Relaxed structures from a DFT study of interstitial O near the interface of SiO2 on Si(111)

They can include metastable forms and reference structures, such as a clean host or a free molecule. Learned potentials proposed many of the starting structures, and made any amorphous part.

A periodic cell (H6O86Si182, charge +1, net moment 1 μB), relaxed in r2SCAN:
274
Lattice="11.5491 0 0 0 13.3358 0 -0.2515 0.7446 30.4363" pbc="T T T"
Si 9.531 3.622 0.553
Si 7.621 0.189 0.65
Si 11.433 0.278 0.683
Si 1.94 3.442 0.736
Si 0.022 6.901 0.721
Si 3.746 6.924 0.724
Si 1.843 10.271 0.705
Si 5.595 10.339 0.67
Si 9.576 10.259 0.657
Si 3.77 0.382 0.78
Si 5.666 3.596 0.804
Si 7.603 6.854 0.829
Si 7.582 9.169 1.338
Si 7.641 2.458 1.385
Si 11.448 2.503 1.44
Si 1.844 12.514 1.434
Si 1.89 5.714 1.479
Si 9.604 5.808 1.47
Si 11.485 9.137 1.481
Si 3.748 9.15 1.504
Si 5.674 12.524 1.501
Si 9.548 12.465 1.486
Si 5.655 5.813 1.574
Si 3.817 2.5 1.745
Si 7.611 9.156 3.74
Si 7.641 2.468 3.775
Si 11.464 2.489 3.813
Si 1.866 5.77 3.84
Si 9.579 5.801 3.825
Si 3.769 9.147 3.85
Si 11.471 9.139 3.831
Si 1.842 12.492 3.806
Si 9.548 12.475 3.834
Si 5.68 5.817 3.903
Si 5.688 12.495 3.852
Si 3.787 2.484 4.032
Si 9.551 1.367 4.611
Si 7.64 4.694 4.594
Si 11.484 4.693 4.642
Si 1.847 8.012 4.608
Si 9.531 8.04 4.59
Si 5.71 8.056 4.624
Si 3.761 11.378 4.627
Si 7.62 11.36 4.601
Si 11.478 11.367 4.613
Si 1.822 1.359 4.655
Si 5.743 1.365 4.67
Si 3.776 4.718 4.723
Si 1.833 1.354 7.01
Si 5.729 1.359 7.011
Si 9.552 1.366 6.972
Si 3.779 4.709 7.047
Si 7.64 4.703 6.954
Si 11.483 4.699 6.99
Si 1.852 8.021 6.963
Si 5.712 8.047 6.98
Si 9.543 8.035 6.963
Si 3.771 11.372 6.986
Si 7.63 11.358 6.962
Si 11.473 11.366 6.968
Si 7.645 0.237 7.775
Si 11.458 0.242 7.789
Si 3.783 0.26 7.783
Si 1.849 3.584 7.787
Si 5.729 3.593 7.765
Si 9.554 3.592 7.758
Si 3.784 6.939 7.778
Si 7.627 6.923 7.773
Si 11.475 6.928 7.764
Si 1.843 10.245 7.751
Si 5.707 10.267 7.771
Si 9.554 10.255 7.769
Si 3.787 0.26 10.147
Si 1.854 3.587 10.131
Si 5.737 3.593 10.108
Si 9.556 3.597 10.106
Si -0.062 6.926 10.126
Si 3.786 6.926 10.124
Si 7.627 6.926 10.141
Si 1.84 10.239 10.103
Si 5.714 10.261 10.126
Si 9.558 10.259 10.134
Si 7.638 13.573 10.125
Si 11.457 13.576 10.146
Si -0.082 2.478 10.893
Si 3.807 2.512 10.889
Si 7.653 2.462 10.896
Si 1.869 5.809 10.918
Si 5.699 5.801 10.924
Si 9.563 5.821 10.908
Si -0.076 9.14 10.945
Si 3.777 9.153 10.88
Si 7.641 9.156 10.932
Si 1.85 12.457 10.886
Si 5.716 12.475 10.935
Si 9.535 12.471 10.968
Si -0.075 2.481 13.233
Si 3.822 2.538 13.233
Si 7.668 2.46 13.243
Si 3.778 9.149 13.216
Si 1.847 12.442 13.229
Si 1.882 5.804 13.279
Si 5.688 5.785 13.284
Si 9.576 5.824 13.259
Si -0.084 9.133 13.318
Si 7.65 9.158 13.296
Si 5.717 12.472 13.297
Si 9.511 12.481 13.341
Si 1.898 1.37 13.852
Si 5.721 1.39 14.011
Si -0.052 4.698 14.033
Si 7.656 4.686 13.98
Si 1.884 8.029 14.044
Si 5.703 8.033 13.966
Si 3.78 11.35 14.037
Si 9.582 1.385 14.123
Si -0.099 11.376 14.068
Si 3.774 4.718 14.205
Si 9.537 8.016 14.15
Si 7.603 11.348 14.204
Si 1.958 1.375 16.134
Si 5.699 1.355 16.343
Si 7.636 4.591 16.297
Si 5.655 8.047 16.276
Si -0.03 4.711 16.376
Si 1.925 8.036 16.388
Si 3.76 11.325 16.384
Si -0.104 11.432 16.418
Si 9.61 1.413 16.511
Si 9.74 8.092 16.533
Si 7.575 11.323 16.626
Si 3.772 4.731 16.656
Si 3.794 13.559 17.048
Si 1.793 10.265 17.108
Si 0.103 13.673 17.069
Si 1.812 3.471 17.17
Si 5.759 3.541 17.197
Si 0.08 6.91 17.193
Si 7.615 13.64 17.168
Si 9.607 3.68 17.266
Si 7.191 6.646 17.303
Si 3.843 7.056 17.328
Si 5.577 10.146 17.313
Si 9.592 10.282 17.326
O 8.601 7.418 17.527
H 3.763 13.611 18.528
O 0.559 0.474 18.653
O 1.504 3.024 18.742
O 1.651 10.274 18.733
O 7.409 0.543 18.783
O 6.081 3.668 18.82
O 6.526 6.291 18.76
O 9.728 3.879 18.904
O 4.042 7.464 18.934
O 5.226 9.839 18.913
O 9.617 10.038 18.968
Si 0.16 6.803 19.543
Si 1.187 1.66 19.566
Si 6.424 4.981 19.723
Si 4.501 8.726 19.885
H 1.182 5.816 19.961
O 10.228 6.262 20.035
O 0.581 8.276 20.134
O 7.926 11.674 20.068
Si 8.015 13.282 20.143
Si 9.483 4.818 20.22
Si 1.591 9.556 20.174
O 2.536 1.134 20.274
O 9.545 13.752 20.304
O 7.877 4.879 20.422
Si 8.886 10.406 20.369
O 3.121 9.215 20.575
O 0.094 1.925 20.717
O 5.198 5.112 20.774
O 7.969 9.232 20.99
O 5.516 8.455 21.136
O 1.056 10.655 21.215
Si 10.611 0.892 21.418
O 7.207 13.833 21.39
O 4.771 1.439 21.542
O 9.985 10.768 21.478
O 10.081 4.183 21.561
Si 3.173 1.51 21.704
O -0.156 12.922 21.948
Si 6.717 9.131 22.019
Si -0.158 11.31 22.034
O 2.71 3.007 22.134
Si 6.027 0.886 22.381
Si 5.112 5.407 22.364
O 9.93 1.765 22.607
O 1.356 6.931 22.613
O 6.325 10.592 22.601
O 6.578 6.009 22.67
O 3.888 6.397 22.774
O 2.656 13.813 22.849
Si 10.387 3.311 22.875
H 0.604 7.388 22.997
O 0.387 3.31 23.232
O 5.562 12.959 23.242
O 5.025 4.068 23.265
O 6.604 1.994 23.389
O 7.129 8.34 23.388
Si 1.948 3.392 23.522
Si 2.495 6.37 23.623
O -0.015 10.855 23.563
Si 6.038 11.559 23.86
Si 7.009 6.841 23.975
O 2.294 4.842 24.07
Si 5.986 3.206 24.232
O 9.685 3.961 24.161
Si 2.284 0.732 24.414
O 8.409 6.284 24.598
O 2.375 2.325 24.664
O 0.762 13.631 24.684
O 4.819 11.049 24.784
O 7.324 11.775 24.838
H 9.868 13.095 24.847
O 7.215 4.019 24.857
O 2.293 10.892 24.932
O 5.788 6.609 25.038
O 2.38 7.17 25.035
Si 0.711 10.6 24.97
Si 8.635 4.735 25.078
O 0.572 9.038 25.308
O 3.32 13.256 25.351
O 5.087 2.701 25.471
Si 3.546 11.667 25.567
Si 11.107 13.082 25.62
Si 1.466 7.957 26.107
O 0.015 11.574 26.056
Si 7.522 12 26.433
O 9.091 4.67 26.63
Si 5.722 6.265 26.624
O 7.471 13.568 26.827
O 8.928 11.33 26.892
O 10.915 13.992 26.932
Si 5.101 3.228 26.997
O 5.773 4.704 27.03
O 0.339 7.141 26.964
O 7.037 7.02 27.145
O 2.463 8.615 27.205
O 6.358 11.257 27.244
O 3.754 11.436 27.161
O 4.358 6.812 27.26
O 3.624 3.311 27.616
O 8.501 2.408 27.807
O 10.941 3.17 27.822
O 10.618 9.387 27.783
O 1.552 1.752 27.911
O 5.931 2.165 27.879
Si 9.422 3.718 27.895
Si 7.315 1.351 27.984
Si -0.05 1.663 28.033
Si 3.758 8.09 28.021
Si 5.013 10.839 27.99
O 9.462 7.061 28.103
Si 10.898 7.801 28.07
O 4.893 9.232 28.054
Si 9.296 10.289 28.071
O 8.056 9.248 28.232
Si 7.96 7.636 28.28
Si 2.667 2.613 28.695
O 9.209 4.443 29.335
O 11.072 1.074 29.48
O 0.013 7.633 29.529
O 3.371 7.667 29.523
O 9.46 11.112 29.452
O 5.067 11.38 29.506
O 7.383 14.019 29.455
O 3.491 1.554 29.619
O 1.958 3.787 29.584
H 1.603 10.977 29.649
O 7.259 7.231 29.665
H 5.245 4.367 29.761

A periodic cell (H6O86Si182, charge -1, net moment 1 μB), relaxed in r2SCAN:
274
Lattice="11.5491 0 0 0 13.3358 0 -0.2515 0.7446 30.4363" pbc="T T T"
Si 9.55 3.62 0.542
Si 7.643 0.187 0.66
Si 11.441 0.269 0.686
Si 1.959 3.434 0.738
Si 0.033 6.893 0.709
Si 3.757 6.929 0.723
Si 9.584 10.247 0.67
Si 1.863 10.264 0.716
Si 5.605 10.328 0.685
Si 3.789 0.371 0.788
Si 5.683 3.589 0.807
Si 7.617 6.85 0.839
Si 7.66 2.455 1.384
Si 11.461 2.496 1.432
Si 7.591 9.16 1.352
Si 1.856 12.508 1.434
Si 1.901 5.708 1.467
Si 9.615 5.801 1.468
Si 3.76 9.143 1.525
Si 11.499 9.126 1.477
Si 5.693 12.516 1.502
Si 9.562 12.452 1.496
Si 5.663 5.807 1.571
Si 3.831 2.49 1.745
Si 7.672 2.463 3.778
Si 11.494 2.483 3.812
Si 1.895 5.764 3.836
Si 9.608 5.795 3.827
Si 7.638 9.149 3.754
Si 11.502 9.13 3.833
Si 1.871 12.487 3.81
Si 9.58 12.464 3.846
Si 5.705 5.81 3.903
Si 3.798 9.141 3.868
Si 5.722 12.491 3.857
Si 3.818 2.478 4.036
Si 9.58 1.359 4.611
Si -0.038 4.686 4.64
Si 7.665 4.688 4.594
Si 1.873 8.002 4.613
Si 5.736 8.045 4.632
Si 9.559 8.031 4.593
Si -0.038 11.355 4.622
Si 3.791 11.376 4.628
Si 7.647 11.353 4.61
Si 1.85 1.353 4.655
Si 5.771 1.36 4.675
Si 3.801 4.71 4.725
Si 1.872 1.349 7.013
Si 5.769 1.358 7.021
Si 9.593 1.358 6.973
Si -0.027 4.692 6.99
Si 7.679 4.696 6.958
Si 1.894 8.012 6.972
Si 5.752 8.038 6.988
Si 9.583 8.028 6.969
Si -0.026 11.354 6.983
Si 3.817 11.37 6.988
Si 7.672 11.352 6.973
Si 3.819 4.703 7.054
Si -0.051 0.233 7.792
Si 7.684 0.233 7.78
Si 3.82 0.255 7.788
Si 1.885 3.578 7.791
Si 5.766 3.59 7.778
Si 9.592 3.582 7.756
Si -0.036 6.917 7.768
Si 3.824 6.931 7.789
Si 7.666 6.914 7.778
Si 1.9 10.234 7.761
Si 9.595 10.248 7.774
Si 5.745 10.256 7.773
Si 1.9 3.583 10.138
Si 5.787 3.594 10.128
Si 9.605 3.586 10.106
Si -0.012 6.916 10.131
Si 3.841 6.918 10.138
Si 7.678 6.917 10.147
Si 1.925 10.225 10.118
Si 5.766 10.25 10.129
Si 9.615 10.253 10.142
Si 7.689 13.573 10.132
Si 3.834 0.255 10.154
Si -0.041 13.568 10.15
Si -0.036 2.469 10.9
Si 3.85 2.507 10.894
Si 7.701 2.46 10.91
Si 1.918 5.804 10.926
Si 9.61 5.805 10.908
Si -0.007 9.136 10.923
Si 3.856 9.127 10.933
Si 7.69 9.148 10.928
Si 1.898 12.444 10.89
Si 5.765 12.465 10.926
Si 5.75 5.803 10.951
Si 9.583 12.466 10.972
Si -0.022 2.475 13.245
Si 3.871 2.538 13.238
Si 1.9 12.427 13.235
Si 7.726 2.466 13.263
Si 1.941 5.805 13.288
Si 5.754 5.794 13.321
Si 9.628 5.805 13.26
Si 0.018 9.136 13.284
Si 3.895 9.109 13.292
Si 7.716 9.153 13.29
Si 5.776 12.465 13.284
Si 9.57 12.481 13.347
Si 1.948 1.354 13.848
Si 5.769 1.38 13.989
Si 0.006 4.695 14.039
Si 7.702 4.687 14.025
Si 3.844 11.337 14.022
Si 9.632 1.38 14.142
Si 1.955 8.024 14.07
Si 5.838 8.009 14.114
Si 9.631 8.024 14.058
Si -0.053 11.358 14.073
Si 3.828 4.718 14.213
Si 7.657 11.341 14.192
Si 1.986 1.333 16.131
Si 5.74 1.333 16.313
Si 7.692 4.58 16.347
Si 0.018 4.704 16.383
Si 1.995 8.001 16.42
Si 9.707 8.003 16.397
Si -0.104 11.339 16.431
Si 3.81 11.3 16.359
Si 9.667 1.405 16.537
Si 5.976 7.988 16.477
Si 7.607 11.327 16.614
Si 3.835 4.726 16.66
Si 3.839 13.531 17.029
Si 1.863 3.455 17.14
Si 1.844 10.246 17.084
Si 0.122 13.603 17.061
Si 7.656 13.635 17.146
Si 5.782 3.494 17.205
Si 0.062 6.909 17.203
Si 9.656 3.678 17.277
Si 5.63 10.143 17.317
Si 9.54 10.151 17.306
Si 3.986 7.059 17.362
Si 7.474 6.46 17.717
H 3.812 13.593 18.51
O 0.595 13.776 18.64
O 1.568 2.997 18.713
O 6.187 6.081 18.723
O 8.745 6.382 18.725
O 1.796 10.384 18.713
O 7.394 0.528 18.759
O 5.953 3.491 18.857
O 9.759 3.966 18.886
O 5.279 9.906 18.936
O 4.006 7.57 18.957
O 9.56 9.93 18.95
Si 1.207 1.648 19.535
Si 0.304 6.901 19.551
Si 6.26 4.824 19.76
H 1.485 6.041 19.831
Si 4.524 8.806 19.898
Si 9.326 5.146 19.993
O 7.97 11.678 20.041
O 0.69 8.409 20.088
Si 8.014 13.288 20.118
Si 1.675 9.691 20.162
O 2.536 1.117 20.284
O 10.562 6.284 20.299
O 9.526 13.805 20.28
O 7.722 4.814 20.404
Si 8.903 10.395 20.356
O 3.189 9.356 20.63
O 0.103 1.953 20.66
O 5.055 4.953 20.845
O 5.535 8.482 21.141
O 7.984 9.273 21.059
O 1.112 10.813 21.168
Si 10.59 0.974 21.384
O 9.82 4.333 21.434
O 10.044 10.783 21.408
O 7.18 13.796 21.372
O 4.755 1.451 21.552
Si 3.157 1.515 21.709
Si 6.707 9.16 22.048
Si -0.138 11.38 21.998
O 11.334 12.993 21.959
O 2.694 3.006 22.15
H 0.564 6.245 22.293
Si 6.027 0.906 22.366
Si 5.028 5.38 22.399
O 9.936 1.895 22.54
O 6.284 10.614 22.636
Si 10.285 3.5 22.684
O 6.484 6.031 22.661
O 1.181 6.857 22.705
O 3.807 6.388 22.782
O 2.634 13.819 22.857
O 0.326 3.601 22.969
O 6.616 2.036 23.344
O 5.562 13.008 23.273
O 4.979 4.089 23.374
O 7.087 8.353 23.414
Si 1.829 3.435 23.464
O 0.004 10.889 23.52
Si 2.406 6.338 23.621
Si 6.005 11.597 23.881
Si 6.949 6.843 23.966
O 9.678 4.029 24.093
O 2.27 4.82 24.123
Si 5.988 3.196 24.251
Si 2.174 0.743 24.394
O 2.118 2.338 24.624
O 8.344 6.291 24.596
O 0.669 13.575 24.634
O 4.773 11.13 24.811
O 7.218 3.994 24.895
Si 0.674 10.616 24.948
O 7.299 11.782 24.858
H 9.769 13.113 24.872
Si 8.632 4.746 25.049
O 5.74 6.622 25.047
O 2.357 7.206 24.995
O 2.254 10.925 24.973
O 0.53 9.066 25.309
O 3.216 13.317 25.375
O 5.108 2.62 25.481
Si 3.492 11.733 25.593
Si 11.03 13.07 25.608
O -0.071 11.561 26.033
Si 1.427 7.968 26.069
Si 7.499 12.015 26.449
O 9.122 4.672 26.599
Si 5.681 6.253 26.623
O 7.464 13.586 26.833
O 0.309 7.142 26.935
O 8.899 11.339 26.911
O 10.899 13.987 26.926
Si 5.086 3.193 26.992
O 5.714 4.686 27.006
O 7.005 6.978 27.165
O 2.423 8.607 27.188
O 3.726 11.506 27.186
O 4.326 6.807 27.277
O 6.33 11.29 27.266
O 3.601 3.256 27.592
O 8.494 2.429 27.791
O 10.945 3.158 27.82
O 10.594 9.383 27.787
O 1.538 1.712 27.937
O 5.929 2.172 27.913
Si 9.433 3.729 27.874
Si 7.32 1.366 27.994
Si -0.065 1.644 28.037
Si 3.724 8.103 28.003
O 4.852 9.254 27.99
Si 4.978 10.861 27.991
O 9.444 7.057 28.09
Si 10.882 7.795 28.055
Si 9.269 10.279 28.073
O 8.027 9.237 28.2
Si 7.94 7.623 28.272
Si 2.663 2.58 28.701
O 9.225 4.449 29.32
O 11.045 1.056 29.481
O 0.004 7.617 29.512
O 3.366 7.715 29.522
O 9.434 11.089 29.46
O 5.045 11.353 29.522
O 7.415 14.028 29.46
O 3.501 1.532 29.621
O 1.972 3.769 29.583
O 7.261 7.237 29.672
H 1.638 10.964 29.66
H 5.265 4.36 29.763

A periodic cell (H6O86Si182, charge -1, net moment 1 μB), relaxed in r2SCAN:
274
Lattice="11.5491 0 0 0 13.3358 0 -0.2515 0.7446 30.4363" pbc="T T T"
Si 7.602 0.196 0.642
Si 9.532 3.623 0.55
Si 11.425 0.278 0.677
Si 1.945 3.446 0.733
Si 0.022 6.895 0.717
Si 3.743 6.931 0.725
Si 1.845 10.271 0.711
Si 5.594 10.333 0.683
Si 9.575 10.257 0.663
Si 3.771 0.384 0.774
Si 5.665 3.596 0.807
Si 7.606 6.85 0.842
Si 7.579 9.165 1.342
Si 7.638 2.459 1.385
Si 11.447 2.502 1.43
Si 1.838 12.517 1.423
Si 1.887 5.714 1.477
Si 9.602 5.804 1.476
Si 3.744 9.149 1.516
Si 11.483 9.132 1.476
Si 5.665 12.521 1.503
Si 9.533 12.468 1.473
Si 5.648 5.813 1.573
Si 3.812 2.497 1.744
Si 7.614 9.155 3.747
Si 7.644 2.468 3.778
Si 11.469 2.489 3.81
Si 1.871 5.77 3.843
Si 9.585 5.799 3.832
Si 11.476 9.137 3.83
Si 1.845 12.495 3.801
Si 9.546 12.476 3.828
Si 5.681 5.816 3.906
Si 3.772 9.147 3.862
Si 5.69 12.495 3.857
Si 3.792 2.484 4.035
Si 9.553 1.366 4.609
Si 7.64 4.693 4.596
Si 11.487 4.69 4.645
Si 1.848 8.01 4.612
Si 9.533 8.038 4.59
Si 5.71 8.053 4.63
Si 3.758 11.38 4.629
Si 7.619 11.36 4.603
Si 11.476 11.368 4.605
Si 1.824 1.359 4.654
Si 5.743 1.364 4.673
Si 3.776 4.715 4.726
Si 1.84 1.356 7.014
Si 5.736 1.36 7.019
Si 9.56 1.366 6.974
Si -0.058 4.697 6.996
Si 7.647 4.702 6.959
Si 1.86 8.02 6.969
Si 5.718 8.047 6.988
Si 9.551 8.035 6.965
Si 3.775 11.374 6.99
Si 7.637 11.359 6.968
Si 11.481 11.367 6.966
Si 3.787 4.708 7.054
Si 7.651 0.239 7.781
Si 11.464 0.241 7.791
Si 3.786 0.26 7.789
Si 1.855 3.584 7.795
Si 5.733 3.592 7.773
Si 9.559 3.589 7.761
Si 3.789 6.937 7.787
Si 7.633 6.921 7.776
Si 11.48 6.926 7.766
Si 1.846 10.244 7.754
Si 5.707 10.268 7.773
Si 9.56 10.254 7.767
Si 1.866 3.589 10.142
Si 5.749 3.593 10.12
Si 9.568 3.595 10.113
Si -0.051 6.926 10.13
Si 3.799 6.924 10.136
Si 7.64 6.925 10.145
Si 1.85 10.236 10.109
Si 5.718 10.264 10.13
Si 9.572 10.257 10.135
Si 7.651 13.578 10.135
Si 3.795 0.261 10.157
Si -0.079 13.576 10.15
Si -0.072 2.477 10.902
Si 3.816 2.51 10.901
Si 7.663 2.465 10.911
Si 1.875 5.811 10.929
Si 5.712 5.801 10.935
Si 9.574 5.818 10.91
Si 3.785 9.148 10.894
Si 7.645 9.158 10.921
Si 1.857 12.452 10.893
Si 5.725 12.478 10.94
Si -0.068 9.136 10.951
Si 9.547 12.467 10.968
Si -0.058 2.482 13.246
Si 3.839 2.54 13.249
Si 3.79 9.139 13.237
Si 1.86 12.434 13.24
Si 7.686 2.473 13.265
Si 1.891 5.81 13.293
Si 5.718 5.788 13.299
Si 9.598 5.822 13.262
Si -0.07 9.127 13.328
Si 7.659 9.164 13.282
Si 5.734 12.482 13.305
Si 9.533 12.477 13.341
Si 1.911 1.362 13.857
Si 5.739 1.398 14.031
Si 7.686 4.699 14.015
Si 5.73 8.033 13.988
Si 3.8 11.345 14.033
Si 9.597 1.375 14.122
Si -0.038 4.697 14.06
Si 1.89 8.029 14.079
Si 9.534 8.017 14.128
Si -0.089 11.363 14.083
Si 3.788 4.728 14.2
Si 7.617 11.35 14.196
Si 1.963 1.339 16.141
Si 7.737 4.592 16.335
Si 5.746 8.025 16.297
Si 5.735 1.397 16.371
Si -0.025 4.709 16.411
Si 1.904 8 16.432
Si -0.116 11.341 16.443
Si 3.785 11.312 16.377
Si 9.653 1.361 16.504
Si 9.486 7.977 16.503
Si 3.8 4.729 16.642
Si 7.59 11.338 16.619
Si 3.832 13.556 17.04
Si 1.823 10.241 17.114
Si 0.112 13.596 17.073
Si 1.835 3.46 17.158
Si 5.803 3.61 17.195
Si -0.046 6.923 17.231
Si 7.64 13.644 17.174
Si 9.666 3.584 17.311
Si 3.909 7.046 17.336
Si 5.628 10.131 17.289
Si 9.531 10.169 17.313
Si 7.992 6.472 17.7
H 3.782 13.591 18.52
O 0.558 0.46 18.657
O 1.556 3 18.733
O 6.621 6.405 18.678
O 1.73 10.344 18.745
O 7.457 0.549 18.795
O 6.024 3.787 18.821
O 9.172 6.129 18.76
O 9.784 3.7 18.943
O 4.092 7.496 18.933
O 5.32 9.852 18.906
O 9.571 9.943 18.959
Si 0.425 6.788 19.537
Si 1.205 1.647 19.554
H 1.714 6.047 19.63
Si 6.447 5.11 19.697
Si 4.58 8.748 19.873
Si 9.5 4.959 20.042
O 0.734 8.302 20.122
O 7.999 11.688 20.068
Si 1.693 9.604 20.179
Si 8.053 13.297 20.162
O 2.55 1.1 20.267
O 7.846 4.889 20.431
O 10.877 5.96 20.399
Si 8.927 10.4 20.371
O 9.558 13.803 20.377
O 3.229 9.289 20.576
O 0.148 1.935 20.729
O 5.184 5.313 20.709
O 5.577 8.465 21.14
O 8.013 9.271 21.071
O 1.156 10.688 21.241
O 10.081 10.763 21.415
O 7.192 13.788 21.402
Si 10.663 0.927 21.457
O 4.764 1.42 21.546
O 9.825 4.12 21.484
Si 3.166 1.485 21.7
O -0.111 12.931 21.94
Si -0.093 11.321 22.021
O 2.701 2.974 22.142
Si 6.733 9.163 22.057
H 0.646 6.174 22.223
Si 5.112 5.51 22.308
Si 6.029 0.895 22.384
O 6.286 10.623 22.61
O 10.079 1.792 22.694
O 6.568 6.106 22.667
O 1.219 6.783 22.704
Si 10.348 3.415 22.785
O 3.867 6.453 22.776
O 2.647 13.791 22.85
O 0.376 3.643 23.059
O 5.065 4.117 23.134
O 5.565 13 23.297
O 6.606 2.026 23.366
Si 1.895 3.426 23.483
O 7.12 8.405 23.455
Si 2.467 6.323 23.613
O -0.009 10.869 23.558
Si 6.014 11.581 23.878
Si 7.002 6.886 23.995
O 2.42 4.795 24.114
Si 5.973 3.268 24.154
O 9.692 3.988 24.153
Si 2.199 0.719 24.391
O 2.16 2.312 24.63
O 8.393 6.312 24.617
O 0.695 13.555 24.64
O 7.196 4.052 24.831
O 4.788 11.094 24.806
O 7.312 11.751 24.852
H 9.796 13.074 24.878
O 2.365 7.188 24.991
Si 0.685 10.597 24.975
O 2.268 10.899 24.971
Si 8.629 4.751 25.054
O 5.774 6.633 25.05
O 0.537 9.047 25.329
O 5.011 2.794 25.37
O 3.245 13.29 25.366
Si 3.509 11.704 25.586
Si 11.055 13.056 25.616
Si 1.441 7.945 26.072
O -0.035 11.555 26.065
Si 7.518 11.983 26.441
O 9.063 4.663 26.619
Si 5.706 6.266 26.627
O 7.5 13.553 26.826
O 10.912 0.657 26.918
Si 5.066 3.236 26.922
O 0.326 7.121 26.948
O 8.917 11.301 26.897
O 5.753 4.701 27.019
O 7.02 7.01 27.165
O 2.438 8.594 27.185
O 3.741 11.484 27.18
O 4.343 6.804 27.275
O 6.347 11.267 27.264
O 3.603 3.295 27.58
O 5.903 2.135 27.751
O 8.475 2.415 27.823
O 10.921 3.165 27.81
O 10.613 9.37 27.8
O 1.538 1.749 27.926
Si 9.404 3.722 27.886
Si 7.291 1.352 27.957
Si -0.065 1.66 28.028
Si 3.732 8.092 28.009
O 4.861 9.243 28.017
Si 4.992 10.85 27.994
O 9.456 7.047 28.096
Si 10.897 7.779 28.063
Si 9.291 10.27 28.082
O 8.05 9.233 28.246
Si 7.956 7.619 28.29
Si 2.666 2.614 28.688
O 9.207 4.448 29.33
O 7.31 14.046 29.441
O 11.048 1.069 29.471
O 0.011 7.602 29.523
O 3.359 7.696 29.522
O 9.453 11.107 29.454
O 5.051 11.362 29.518
O 3.502 1.562 29.61
O 1.971 3.796 29.577
O 7.265 7.215 29.678
H 1.615 10.968 29.655
H 5.249 4.36 29.762
